Calculated properties

diamond cubic Si (space group Fd-3m), Ga on Si's site next to interstitial Ni, net spin 1 μB at charge 0 and 0 μB at charge -1 / HISS + one-dimensional multiphonon theory with HSE06 coupling (remark: other routes probably dominate; depends on where the coupling is taken; such values missed their lab check badly, and real capture can be far faster) / direct nonradiative multiphonon electron capture cross section at T = 300 K, initial charge state 0: 2.4e-19 cm²
C (space group Fd-3m), As_C–V_C center, total magnetic moment 2 μB for q = +1 and 1 μB for q = 0 / HSE / configuration-coordinate difference ΔQ between the q = +1 and q = 0 equilibrium geometries: 0.25 amu^½ Å / largest atomic displacement between the +1 and 0 charge states: 0.03 Å
a free-standing (001) film of 6 cation layers cut from polar orthorhombic (Pca21) ZrO2, polar axis c, 1×2 cell, with 2 × (OH⁻ added on the positive face and H⁺ added on the negative face), doped with 2 Sm for Zr and 1 O vacancy per 53 Å² cell, dopants in the outermost cation layer at the polarization's positive face / r²SCAN+rVV10 (remark: not checked against measurements; includes a lasting rearrangement of the host) / dopant-induced mean bond-vector change of cation layer 1 (layers counted from the polarization's positive face): 0.66 Å / dopant-induced mean bond-vector change of cation layer 2 (layers counted from the polarization's positive face): 0.24 Å / dopant-induced mean bond-vector change of cation layer 3 (layers counted from the polarization's positive face): 0.08 Å / dopant-induced mean bond-vector change of cation layer 4 (layers counted from the polarization's positive face): 0.03 Å / dopant-induced mean bond-vector change of cation layer 5 (layers counted from the polarization's positive face): 0.01 Å / dopant-induced mean bond-vector change of cation layer 6 (layers counted from the polarization's positive face): 0.01 Å
wurtzite AlN (space group P63mc), Ta_Al, total magnetic moment 1 μB for q = +1 and 2 μB for q = 0 / HSE (remark: such barriers missed their lab check, and real ones can be far lower) / electron capture barrier from Marcus theory (initial charge state +1): 0.20 eV
one Hf atom on free-standing nanoporous graphene with a F-terminated one-ring pore (6 C atoms removed, 6 rim atoms each bonded to one F) / rev-vdW-DF2 on r²SCAN+rVV10 geometries (remark: the same calculation in r2SCAN+rVV10 missed its lab check; a lower state that displaces an atom of the sheet isn't counted) / E_b at the lowest-energy site, relative to the free atom (positive = bound): 1.97 eV / energy relative to an adatom on the pristine sheet at its deepest site: -0.35 eV
reaction SiHCl3* → SiCl3* + H* on Si-terminated MnP-type RhSi(011) (axes b < a < c) precovered with 7.6 Cl per nm², slab cell with a surface area of 1.58 nm² / harmonic transition-state theory on rev-vdW-DF2 (remark: this method missed its lab check on clean surfaces' barriers; the layer rearranges into a higher form than its reference, and a lower one may exist; may be too fast, as any rise to the separated fragments isn't counted) / 200 °C forward rate constant, log10(k/s⁻¹): 1.2 / 300 °C forward rate constant, log10(k/s⁻¹): 2.9 / 400 °C forward rate constant, log10(k/s⁻¹): 4.1 / log10 of the unblocked reaction probability per gas-surface encounter at 300 °C (no blocking by the layer): -10.6
InF3(01-12), ligand transfer F* + BCl3 → Cl* + BFCl2, which hands Cl to a top In atom (originally bonded to 6 F), 1.17 nm² slab cell / r²SCAN+rVV10 (remark: this method missed its lab check on barriers; a lower path may exist; a more strongly bound state lies off this path; the saddle may be that of another motion) / overall barrier including desorption (largest rise from any state to a later one): 0.33 eV
the gas-phase protolysis TiF4 + CH3SH → Ti(CH3S)F3 + HF / ωB97X-D3(BJ) / entropy of reaction at 298 K and 1 bar: 3.8 J/(mol K) / ΣZPE(products) − ΣZPE(reactants): -0.9 kJ/mol
Al on a Si site at the Si-terminated NiSi2(111)/N-terminated TiN(111) coincidence interface, areal solute density 1/0.88 nm⁻², commensurate 7:12 surface cells, θ = 10.9°, ε(TiN) = -2.8%, -2.8% / r²SCAN (remark: not checked against measurements; an idealized interface, with no sites tried inside the TiN; may not be fully relaxed; the conductor would break within itself first; the fracture surfaces are metastable) / E_seg^FS, substitutional solute from bulk NiSi2 to the NiSi2 fracture surface (negative = bound): 0.14 eV
low-density a-SiO2, reaction Si-O + HCl → Si-Cl + H-O of one molecule with one Si-O bond, on average for 3 bonds taken as representative / PBE0-D3(BJ) on r²SCAN+rVV10 geometries (remark: the same calculation in r2SCAN+rVV10 missed its lab check on reaction energies; the glass is a bond-switching model) / E(product) − E(empty glass) − E(free molecule): 0.92 eV
amorphous multicomponent oxide with In, Ga and Zn cations in a mole ratio of 1:2:1, Zn atom (bonded to 4 O; 2.90 Å from the defect) at interstitial H (charge +1; as a hydroxyl; nearest metals Zn at 2.4 Å, Ga at 2.5 Å, In at 2.7 Å, Zn at 2.8 Å and Zn at 2.9 Å) / r²SCAN (remark: not checked against measurements; a learned potential made the glass; without the cell's charged background, about 0.2 eV higher per unit of positive charge; with the core hole its sign may differ) / initial-state contribution to the Zn 1s binding energy shift from the average over Zn atoms in the defect-free film: 0.27 eV / Zn 1s BE shift (initial state only, same atom, defective minus pristine): -0.04 eV
AlF3 in amorphous form, reaction Al(NH3)* + NH3(g) → Al(NH3)2* at a top Al atom (originally bonded to 5 F), 1.39 nm² slab cell / ωB97M-V//r²SCAN+rVV10 (remark: not checked against measurements; a state may be metastable; one site of one small amorphous model) / energy of reaction for ligand uptake: -1.06 eV